Crystal & Symmetry & Method & Result & experiment \\
\hline
Y2Pd5Ga3 & Cmc21 & r2SCAN meta-GGA & density 8.77 g/cm3; ΔE vs. competing phases 37 meV atom⁻¹; atomisation energy per atom 4.57 eV per atom; D(EF) 0.40 per eV per atom & - \\
ZnAl2SnN4 & P-42m & r2SCAN meta-GGA & density 5.16 g/cm3; ΔE vs. competing phases 34 meV atom⁻¹; atomisation energy per atom 4.71 eV per atom & - \\
Mg3N2 & I4/mmm & r2SCAN meta-GGA & density 2.02 g/cm3; atomisation energy per atom 3.65 eV per atom & Mg3N2 (Ia-3): density = 2.71 g/cm³ (specific gravity), cohesive energy = 442.96 kcal/mol (enthalpy of atomisation at 298.15 K) \\
Ni2Al2Ge2O9 & P-3c1 & r2SCAN+U & density 5.57 g/cm3; ΔE vs. competing phases 77 meV atom⁻¹ & - \\
ordered Ba0.5Sr0.5O & R-3m & r2SCAN meta-GGA & density 5.57 g/cm3; ΔE vs. competing phases 23 meV atom⁻¹; atomisation energy per atom 5.22 eV per atom & - \\
Mg2NbO2F3 & Pmn21 & r2SCAN meta-GGA & density 4.13 g/cm3; ΔE vs. competing phases 50 meV atom⁻¹; atomisation energy per atom 5.58 eV per atom & - \\
Ba11Zr5Sb6O33 & R3m & r2SCAN meta-GGA & density 6.42 g/cm3; ΔE vs. competing phases 56 meV atom⁻¹; atomisation energy per atom 5.74 eV per atom & - \\
CoNi4Pd4 & I4/mmm & r2SCAN meta-GGA & density 10.37 g/cm3; atomisation energy per atom 4.38 eV per atom; D(EF) 0.847 per eV per atom & - \\
BaSr3Ti4O12 & P4/mmm & r2SCAN+rVV10 & density 5.41 g/cm3; ΔE vs. competing phases 3 meV atom⁻¹; atomisation energy per atom 6.61 eV per atom & - \\
YMg3Hf12C4N12 & Im-3m & r2SCAN meta-GGA & density 11.11 g/cm3; ΔE vs. competing phases 16 meV atom⁻¹; atomisation energy per atom 7.08 eV per atom; D(EF) 0.13 per eV per atom & - \\
W15Te6Se10S14 & P-6 & r2SCAN+rVV10 & density 8.33 g/cm3; ΔE vs. competing phases 27 meV atom⁻¹; atomisation energy per atom 5.32 eV per atom & - \\
CaF2-type CoSi2 & - & revTPSS & density 5.12 g/cm3; D(EF) 0.33 per eV per atom & density = 4.95 g/cm³ (cubic) \\
Mg3Sb2 & C2/m & r2SCAN meta-GGA & density 3.70 g/cm3; ΔE vs. competing phases 15 meV atom⁻¹; atomisation energy per atom 2.55 eV per atom & Mg3Sb2 (α, P-3m1): density = 4.01 g/cm³ (calculated from X-ray cell) \\
MgGa3ZrN5 & R3m & r2SCAN meta-GGA & density 5.50 g/cm3; ΔE vs. competing phases 65 meV atom⁻¹; atomisation energy per atom 4.96 eV per atom & - \\
KIr2O4 & P21/m & r2SCAN meta-GGA & density 7.74 g/cm3; ΔE vs. competing phases 52 meV atom⁻¹; atomisation energy per atom 4.81 eV per atom; D(EF) 0.57 per eV per atom & - \\
antiperovskite Mn3HgN & Pm-3m & r2SCAN meta-GGA & density 9.14 g/cm3; atomisation energy per atom 3.32 eV per atom; D(EF) 0.521 per eV per atom & - \\
Cs5SnBi2P & P21/c & r2SCAN+rVV10 & density 5.12 g/cm3; ΔE vs. competing phases 33 meV atom⁻¹; atomisation energy per atom 2.29 eV per atom & - \\
AgCuZnAlSe4 & P3m1 & r2SCAN+rVV10 & density 5.25 g/cm3; ΔE vs. competing phases 188 meV atom⁻¹; atomisation energy per atom 3.36 eV per atom; D(EF) 0.22 per eV per atom & - \\
Mg3Zn3Mn2Mo7ON14 & P3m1 & r2SCAN meta-GGA & density 7.16 g/cm3; ΔE vs. competing phases 16 meV atom⁻¹; atomisation energy per atom 4.99 eV per atom & - \\
Al2GeSe & Pmc21 & r2SCAN+rVV10 & density 3.63 g/cm3; ΔE vs. competing phases 32 meV atom⁻¹; atomisation energy per atom 3.97 eV per atom & - \\
Mg3HfNi8Ga4 & Pmmm & r2SCAN meta-GGA & density 8.09 g/cm3; ΔE vs. competing phases 52 meV atom⁻¹; atomisation energy per atom 4.11 eV per atom; D(EF) 0.56 per eV per atom & - \\
Ni2Ir2Cu & C2/m & r2SCAN+rVV10 & density 15.39 g/cm3; ΔE vs. competing phases 82 meV atom⁻¹; atomisation energy per atom 5.76 eV per atom; D(EF) 1.05 per eV per atom & - \\
orthorhombic Bi4Ti3O12 & Aea2 & r2SCAN+rVV10 & density 8.09 g/cm3; ΔE vs. competing phases -26 meV atom⁻¹; atomisation energy per atom 5.47 eV per atom & density = 7.85 g/cm³ (orthorhombic) \\
ordered In0.75Ga0.25Se & P3m1 & r2SCAN meta-GGA & density 5.14 g/cm3; ΔE vs. competing phases 21 meV atom⁻¹; atomisation energy per atom 3.18 eV per atom & - \\